Simulation summary

| Formula | Space group | System | Theory | Result |
|---|---|---|---|---|
| monoclinic NiMg2SrF8 | #10 | spins up-up-down | DFT (PBEsol) | mean distance to the closest neighbouring atom 2.033 Å |
| tetragonal Ag3Pt | #139 | on the lattice of PtZn3 | DFT (r2SCAN) | mean distance to the closest neighbouring atom 2.645 Å; average distance from the Ag site to its 12 nearest neighbors 2.703 Å |
| monoclinic ordered BeZn0.5Cd2.5S4 | #5 | on the lattice of Be2Mg5ZnS8 | hybrid DFT (HSE06) | mean distance to the closest neighbouring atom 2.212 Å; average distance from the Cd site to its 4 nearest neighbors 2.485 Å |
| tetragonal PtPd4Mg5 | #123 | +1.12% shear strain between [100] and [001] | DFT (r2SCAN) | mean distance to the closest neighbouring atom 2.715 Å; minimum first-shell coordination distance d_min of Pd 2.714 Å; maximum distance from Pd to its first-shell neighbors 3.374 Å |
| cubic In4AgNi3 | #229 | +1.5% shear strain between [001] and [110] | DFT (r2SCAN) | mean distance to the closest neighbouring atom 2.747 Å; minimum first-shell coordination distance d_min of Ag 2.747 Å; maximum distance from Ag to its first-shell neighbors 2.786 Å |
| orthorhombic SnCd2S3 | #59 | on the lattice of Pb2SnS3 | DFT (r2SCAN) | mean distance to the closest neighbouring atom 2.648 Å; average distance from the Cd site to its 6 nearest neighbors 2.957 Å |
| GdOCl | P4/nmm | +3% uniaxial strain along [001], other dimensions held | DFT (PBEsol) | mean distance to the closest neighbouring atom 2.538 Å; minimum first-shell coordination distance d_min of Cl 3.076 Å; maximum distance from Cl to its first-shell neighbors 3.903 Å |
| monoclinic Ga2In2Au7 | #12 | -1.5% biaxial strain in the (001) plane, other dimensions held | DFT (PBEsol) | mean distance to the closest neighbouring atom 2.594 Å; minimum first-shell coordination distance d_min of Ga 2.529 Å; maximum distance from Ga to its first-shell neighbors 2.700 Å |
| orthorhombic ZnBa2S3 | #62 | +1.6% biaxial strain in the (001) plane, other dimensions held | hybrid DFT (HSE06) | mean distance to the closest neighbouring atom 2.646 Å; minimum first-shell coordination distance d_min of S 2.322 Å; maximum distance from S to its first-shell neighbors 2.484 Å |
| α-NiS | P63/mmc | -2.25% biaxial strain in the (0001) plane, other dimensions held | DFT (r2SCAN) | mean distance to the closest neighbouring atom 2.325 Å; minimum first-shell coordination distance d_min of Ni 2.325 Å; maximum distance from Ni to its first-shell neighbors 2.606 Å |
| hexagonal Co6ZrSi6 | #191 | +1.12% shear strain between [1-100] and [0001] | DFT (r2SCAN) | mean distance to the closest neighbouring atom 2.342 Å; minimum first-shell coordination distance d_min of Zr 2.572 Å; maximum distance from Zr to its first-shell neighbors 3.087 Å |
| La2GeBr2 | P-3m1 | on the lattice of La2SiBr2 | rev-vdW-DF2 | mean distance to the closest neighbouring atom 3.066 Å; average distance from the Ge site to its 6 nearest neighbors 3.054 Å |